Simulation summary

When substitutional N on the O site adjacent to interstitial H in polar orthorhombic hafnium oxide (#29) (charge -2, at a 4-fold site of O, C1 symmetry) is calculated with RPBE at r2SCAN's lattice, the mean H–Hf distance (defect H to 2 Hf neighbours) is 2.004 Å and the mean N–Hf distance (defect N to 4 Hf neighbours) is 2.119 Å. We ran transition-state theory on HSE06-D3(BJ)//r2SCAN+rVV10 on the reaction O-H* + MoO2Cl2 → O-MoO2Cl* + HCl at a full inhibitor layer of trimethoxy(propyl)silane (bound by Si(nPr)(OMe)3 + H* → SiC5H13O2* + CH4O; 2.3 per nm²), less one molecule per cell, on hydroxylated monoclinic ZrO₂(1̄11) with 4.5 bridging OH nm⁻² (1.33 nm² cell, gas at 10 Pa) (remark: not checked against measurements; with estimated vibrations) and found that its −kB d ln k_des/d(1/T) of the gaseous product at 400 °C is 0.42 eV and its decadic logarithm of the rate constant for release of the gaseous product from the surface in s⁻¹ at 400 °C is 12.1. We ran B3LYP-D4/C-PCM on the third intermediate in the aqueous cleavage of the Si-Si bond of SiF-Si across the dimer of a nine-atom cage cut from Si(100) and capped with H (a cluster model of silicon) by F⁻ (3 further explicit waters, etchant at 1 mol/L, associative path; at this point: with the bond broken and a new group on the center) and found that its length of the Si–Si bond to the leaving group is 4.528 Å, its new Si–O bond length is 2.118 Å and its ∠(new ligand–central atom–leaving group) is 45 deg. When interstitial Al in Ru2Al3 (I4/mmm) (Al-Al dumbbell on Al's site, oriented about ⟨010⟩) is calculated with PBEsol + dilute-defect thermodynamics (remark: not checked against measurements; uses lower magnetic states in which it wasn't relaxed), the effective defect formation energy E_f,eff from the local Arrhenius slope of concentration at 300 °C, stoichiometric compound is 5.14 eV, the effective formation energy at 300 °C with 0.2 at.% excess Al is 4.40 eV and the effective formation energy at 300 °C with 0.2 at.% excess Ru is 5.88 eV. When intact adsorbed ZrCl4 on H–Si(100)(2×1) with one Si–H bond per dimer atom (coverage 0.85 per nm²) is calculated with r2SCAN on r2SCAN+rVV10 geometries, the ΔVL on adsorption with respect to the adsorbate-free substrate is 0.40 eV. When the gas-phase reaction YCl3(NH3) → YCl3 + NH3 is calculated with r2SCAN-D4//PBE0-D3(BJ) (remark: not checked against measurements), the BDE at 298 K is 141.9 kJ/mol. We ran ωB97M-V/SMD//B3LYP-D4 on the second intermediate in the aqueous cleavage of the Si-C bond of Si(CH2SiH3)2(OH)-CH2SiH3 (a cluster model of SiC or SiCO) by HF (3 further explicit waters, etchant at 1 mol/L, dissociative path; at this point: with the bond broken and nothing in its place) and found that its charge of the central Si in Knizia's intrinsic atomic orbital scheme is 1.62 e and its partial charge on the leaving carbon from intrinsic atomic orbital analysis is -0.88 e. When one Ta atom on free-standing pristine monolayer 1H-MoS2 is calculated with rev-vdW-DF2 on r2SCAN+rVV10 geometries (remark: the same calculation in r2SCAN+rVV10 missed its lab check), the energy at the penetration transition state, referenced to the free atom is -1.30 eV. We ran transition-state theory with Eckart tunneling on ωB97M-V//ωB97X-D3(BJ) on the gas-phase ligand exchange between Ti(N(CH₃)₂)4 and Si₂H₆ yielding Ti(N(CH₃)₂)3(SiH₃) and SiH₃N(CH₃)₂ (remark: not checked against measurements; part of the path wasn't followed, so the barrier may be higher) and found that its log₁₀ reaction probability per collision (100 °C, high-pressure limit) is -19.5, its log₁₀ reaction probability per collision (200 °C, high-pressure limit) is -16.9, its log₁₀ reaction probability per collision (300 °C, high-pressure limit) is -15.2 and its log₁₀ reaction probability per collision (400 °C, high-pressure limit) is -13.9. We ran DFT-r2SCAN on an O atom (bonded to 2 In and 2 Zn; 2.71 Å from the defect) at interstitial H (charge -1; as a hydroxyl; nearest metals Zn at 2.3 Å, Zn at 2.4 Å, Zn at 2.4 Å, Zn at 2.5 Å and In at 2.8 Å) in indium zinc oxide (amorphous, 1 In per 5 Zn) (remark: such values missed their lab check; a learned potential made the glass; it may ionize in a larger cell; metals trap two of the electrons, and in HSE06 such forms are almost never as stable as charge +1) and found that its C_Q(¹⁷O) is -1.83 MHz and its asymmetry parameter of the nuclear quadrupole interaction is 0.63. When acetylacetone (enol) adsorbed on hydroxylated anatase TiO2(001), with 4.7 terminal OH per nm² (coverage 0.78 per nm², intact) is calculated with r2SCAN+rVV10 (remark: the real surface's reconstruction is left out), the surface distortion energy is 0.51 eV, the energy cost of distorting the adsorbate from its free geometry to its adsorbed geometry is 0.06 eV, the adsorbate-slab interaction energy, excluding deformation energies is -1.62 eV and the Ec^nl contribution to E_ads is -0.44 eV. We ran ωB97M-V//ωB97X-D3(BJ) on the gas-phase dissociation Zr(NMe2)(OH)⁻ → Zr(NMe2)⁻ + OH (remark: not checked against measurements) and found that its dissociation energy at 0 K is 5.48 eV. We ran transition-state theory on rev-vdW-DF2//r2SCAN+rVV10 on the reaction O-H* + Hf(NMe2)4 → O-Hf(NMe2)3* + HNMe2 (Hf(NMe2)4 = tetrakis(dimethylamido)hafnium) at a full inhibitor layer of butanethiol (bound by BuSH + OH* → C4H9S* + H2O; 3.1 per nm²), less one molecule per cell, on a-Ta₂O₅ with an OH site density of 4.7 sites/nm² (1.27 nm² cell, gas at 10 Pa) (remark: not checked against measurements; an upper limit; one patch of a glass that a learned potential made; other bonds change too; the slab has a lower form; with estimated vibrations) and found that its −kB d ln k_des/d(1/T) of the gaseous product at 250 °C is 1.44 eV and its decadic logarithm of the rate constant for release of the gaseous product from the surface in s⁻¹ at 250 °C is 4.4. When a Zn atom (bonded to 5 O; to 6 O without the defect; 2.81 Å from the defect) at interstitial H (charge +1; as a hydroxyl; nearest metals In at 2.5 Å, In at 2.7 Å, In at 2.8 Å, Zn at 2.8 Å and In at 2.9 Å) in amorphous oxide with a metal composition of In:Ga:Zn = 2:1:2 is calculated with DFT-r2SCAN (remark: such values missed their lab check; a learned potential made the glass; includes a lasting rearrangement of the glass), the ⁶⁷Zn quadrupolar coupling constant C_Q is -31.2 MHz and the asymmetry parameter of the nuclear quadrupole interaction is 0.81. When a free pair of neutral neon and rhodium atoms (lowest electronic state found, relative to the separate atoms) is calculated with scalar-relativistic CCSD(T) (remark: not checked against measurements), the interaction energy at a separation of 1.3 Å is 18.27 eV, the interaction energy at a separation of 1.4 Å is 11.56 eV, the interaction energy at a separation of 1.5 Å is 7.356 eV, the interaction energy at a separation of 2 Å is 1.071 eV, the interaction energy at a separation of 2.2 Å is 0.516 eV and the interaction energy at a separation of 2.4 Å is 0.265 eV. We ran DFT-PBEsol on the (314̄0) 180° domain wall in wurtzite AlN (an IDB* with a kink every 3½ cells, whose step moves those kinks, at +1% biaxial strain across the polar axis) (remark: not checked against measurements) and found that its wall energy is 266.3 mJ/m², its DW migration barrier (whole wall, one step) is 120.2 mJ/m² and its domain-to-domain polarization change, ΔP is 257.5 μC cm⁻². We ran DFT-HSE06 on substitutional Mg in diamond (carbon) and found that its dNN(Mg–C) at q = -2 is 1.82 Å and its Mg displacement from the ideal lattice site, charge state -2 is 0.01 Å. When smooth, clean C49-TiSi₂(110) surface, Si-terminated (cut with its top layer 0.40 Å above the next (Si) layer, primitive surface cell) is calculated with DFT-r2SCAN, the top interlayer relaxation Δd12 (negative = contraction) is -22.4 %. When gaseous HfCl2I⁻ (singlet, anion of: dichloroiodohafnium) is calculated with ωB97X-D3(BJ), the harmonic frequency 1 of 6 (lowest to highest) is 26 cm^-1, the harmonic frequency 2 of 6 (lowest to highest) is 53 cm^-1, the harmonic frequency 3 of 6 (lowest to highest) is 64 cm^-1, the harmonic frequency 4 of 6 (lowest to highest) is 173 cm^-1, the harmonic frequency 5 of 6 (lowest to highest) is 325 cm^-1 and the harmonic frequency 6 of 6 (lowest to highest) is 329 cm^-1. We ran ωB97M-V/SMD//B3LYP-D4 on the first transition state in the aqueous cleavage of the Si-Si bond of SiF3-SiH3 (a cluster model of silicon) by HF2⁻ (3 further explicit waters, etchant at 1 mol/L, associative path; at this point: Si-F forms) and found that its WBI(Si–Si_leaving) is 0.93, its charge of the central Si in Knizia's intrinsic atomic orbital scheme is 1.65 e, its partial charge on the leaving silicon from intrinsic atomic orbital analysis is 0.35 e and its Wiberg index of the developing Si···F bond is 0.17. When the layered Ruddlesden-Popper perovskite Sr₅Ti₄O₁₃ ((001) film at -1% biaxial strain, space group Ccce) is calculated with DFT (LDA) (remark: not checked against measurements), the elastic strain energy relative to the stress-free state is 55.1 meV per formula unit and the average in-plane stress (tensile positive) is -3.4 GPa. When Sc on Ga's site next to a vacancy of Ga in wurtzite GaN (P63mc) (net spin 2 μB at charge -1 and 1 μB at charge -2) is calculated with DD-r2SCAN (remark: such values missed their lab check), the photon energy of vertical emission on electron capture at charge -1, if radiative is 0.94 eV, the vertical electron photoionization energy of the defect in charge state -2 is 2.20 eV, the vertical emission energy for radiative hole capture at charge state -2 is 1.49 eV and the Franck-Condon photoionization energy for hole release from charge -1 is 2.76 eV. When a Ga atom (neighbours O at 1.85, 1.86, 1.86 and 1.86 Å; nearest metal Zn at 2.99 Å; 2.24 Å from the defect) at an O vacancy (charge +2; the missing O was bonded to 1 In, 2 Ga and 1 Zn; nearest metals Ga at 1.9 Å, Ga at 2.2 Å, Zn at 2.3 Å, In at 2.7 Å and Ga at 3.0 Å) in amorphous oxide with a metal composition of In:Ga:Zn = 2:3:1 is calculated with DFT-r2SCAN (remark: not checked against measurements; a learned potential made the glass; without the cell's charged background, about 0.2 eV higher per unit of positive charge; with the core hole its sign may differ), the initial-state chemical shift of the Ga 1s binding energy from its mean in the defect-free film is 0.71 eV and the initial-state Ga 1s core-level shift (CLS) from the same atom's binding energy in the pristine structure is 0.67 eV. We ran LAK on r2SCAN geometries on an O atom (neighbours Ga at 1.81 Å (which has 4 O), In at 2.10 Å (6 O), In at 2.11 Å (6 O); 3.83 Å from the defect) at an O vacancy (charge +2; the missing O was bonded to 1 In and 2 Ga; nearest metals Ga at 1.8 Å, Ga at 2.2 Å, In at 2.7 Å, Ga at 3.5 Å and Ga at 3.5 Å) in amorphous In-Ga oxide (In:Ga = 1:2) (remark: such values missed their lab check; a learned potential made the glass; includes a lasting rearrangement of the glass) and found that its C_Q(¹⁷O) is 5.60 MHz and its asymmetry parameter of the nuclear quadrupole interaction is 0.57. We ran PBE0-D3(BJ)//ωB97X-D3(BJ) on the gas-phase dissociative electron attachment e⁻ + BEt → B + C2H5⁻ (remark: not checked against measurements) and found that its thermodynamic threshold energy at 0 K is 4.07 eV. We ran DFT-r2SCAN on wurtzite-structure AlN containing 8.33 at.% magnesium and 8.33 at.% zirconium relative to total cations ((0001) film at -1% biaxial strain, one quasi-random Al40Mg4Zr4N48 cell) (remark: the same calculation in r2SCAN+rVV10 missed its lab check) and found that its optical dielectric constant normal to the c-axis is 4.54 and its high-frequency relative permittivity ε∞ along c is 4.79. When the I1 stacking fault on (0001) in Ti (P63/mmc) is calculated with PBEsol on r2SCAN geometries (remark: not checked against measurements), the planar fault energy is 181 mJ/m². When a free-standing (101) film of 6 cation layers cut from rutile (P42/mnm) GeO2 (2×1 cell, with 2 HCl taken up on each face per 46 Å² cell) is calculated with r2SCAN on r2SCAN+rVV10 geometries (remark: not checked against measurements), the γ_surf (mean of both faces, relative to the crystal and free HCl at 0 K) is 0.74 J m-2, the relative energy (bulk P42/mnm rutile plus free HCl at 0 K taken as zero) is 179.2 meV per cation and the ΔE_ads per HCl vs. the bare slab (exothermic if negative) is -1.515 eV. We ran transition-state theory on rev-vdW-DF2//r2SCAN+rVV10 on the etch step *WF2 + *F → WF3(g) (the W is an adatom, and takes F from the terrace) on W(110) with 3.5 F/nm² on the terrace (1.13 nm² cell) (remark: not checked against measurements; a higher saddle may lie on the way; a lower path may exist; the products lie above the transition state) and found that its base-10 logarithm of the rate constant over the barrier, in s⁻¹, at 25 °C is -3.2, its base-10 logarithm of the rate constant over the barrier, in s⁻¹, at 250 °C is 3.8 and its base-10 logarithm of the rate constant over the barrier, in s⁻¹, at 600 °C is 7.5. When the surface step [RhO(Me-amd)]_ads → [RhO]_ads + [Me-amd]_ads on the Rh(111) facet (Me-amd: N,N'-dimethylacetamidinate) is calculated with harmonic transition-state theory on optB88-vdW//rev-vdW-DF2 (remark: the same calculation in rev-vdW-DF2 missed its lab check on barriers), the decadic logarithm of the forward rate coefficient in s⁻¹ at 200 °C is 7.3, the decadic logarithm of the forward rate coefficient in s⁻¹ at 300 °C is 8.5, the decadic logarithm of the forward rate coefficient in s⁻¹ at 400 °C is 9.3 and the log10 of the backward rate constant in site⁻¹ s⁻¹ at 300 °C and unit coverages is 11.3. When a Si dangling bond (backed by three N) with added H near the interface of SiO2 on Si3N4 (2.0 Å into the amorphous Si3N4 from interface 1) is calculated with DFT-HSE06 (remark: one site in one model; a lower structure may be missing; not checked against measurements), the E_bind of H (isolated-atom reference, positive = stable against loss of the atom), same charge 0 with and without the atom is 4.10 eV, the energy released on binding a free H atom, with the Fermi level at the valence-band maximum of amorphous Si₃N₄ is 2.99 eV, the energy released on binding a free H atom, with the Fermi level at mid-gap of amorphous Si₃N₄ is 4.10 eV and the H binding energy with EF at the conduction band edge of a-Si₃N₄ (free-atom reference, positive = bound) is 2.44 eV. When one Sn atom on suspended single-layer 1H-WSe₂ with a pair of neighbouring V_Se in the upper face (where it lands from above) is calculated with r2SCAN+rVV10, the net Bader charge of Sn is 0.33 e, the Sn magnetic moment (Hirshfeld) is 0.00 μ_B, the spin moment of the whole cell (N↑ − N↓) is 0 μ_B and the closest Sn–W distance is 2.91 Å.